{"formula": "alpha-quartz SiO2", "sg": "P3221", "case": "S on O's site next to interstitial F, charge 0, spin 1/2, about C1 symmetry, nucleus: O with 2 Si at 1.60 to 1.61 Å, 2.65 Å from the atom with the most spin", "xc": "HSE06", "¹⁷O A-tensor eigenvalue of smallest magnitude [MHz]": -39.5, "intermediate-magnitude principal value of the ¹⁷O hyperfine tensor [MHz]": -39.9, "principal component of A(¹⁷O) with the largest absolute value [MHz]": -67.5, "core contribution to the ¹⁷O Fermi contact term [MHz]": 6.71}
{"formula": "HfO2/SiO2 on Si(001)", "case": "O vacancy (charge 0; 1.6 Å into the amorphous SiO2 from the SiO2/HfO2 interface nearest the channel's upper face; nearest its centre are Si at 1.1 Å, Si at 1.3 Å and O at 2.1 Å) in a stack", "xc": "PBEsol on HSE06 geometries", "remark": "atoms' shifts narrowly missed their lab check; one small model of the interface", "defect-induced initial-state Si 2p core-level shift for one atom 3.8 Å from the defect center [eV]": 0.20, "defect-induced initial-state O 1s core-level shift for one atom 3.8 Å from the defect center [eV]": -0.08, "defect-induced initial-state Hf 4f core-level shift for one atom 3.9 Å from the defect center [eV]": -0.44, "defect-induced initial-state Hf 4f core-level shift for one atom 4.0 Å from the defect center [eV]": 0.14}
{"formula": "SiO₂ film on the Si(001) substrate in model 3", "case": "O atom (bonded to 2 Si at 1.64 Å with an angle of 129°; 2.5 Å from the defect's centre; 1.8 Å into the Si from the interface) at a regular Si-Si bond with added NH (charge 0; 1.2 Å into the Si from the interface) in a stack", "xc": "r²SCAN ΔSCF on HSE06 geometries", "remark": "atoms' shifts narrowly missed their lab check; one small model of the interface; includes this model's interface dipole", "ΔBE(O 1s) vs. the interior mean of defect-free amorphous SiO₂ [eV]": -1.47}
{"formula": "HfZrO₄", "sg": "Pc", "case": "defect pair of a F atom occupying an O lattice site and a La atom occupying a Hf lattice site (F_O–La_Hf), atomically ordered alloy, global-minimum geometry for each charge state q", "xc": "HSE06", "remark": "the supercell may bias an open shell's anisotropy; a charge isn't stable at this strain; not checked against measurements", "E_form(ε_biax = -2%) − E_form(ε_biax = 0), (001) plane, q = -1, EF = EV [meV]": 520, "ΔEf (q = -1, EF = E_VBM) at +1% strain under uniaxial stress along [100] [meV]": -41}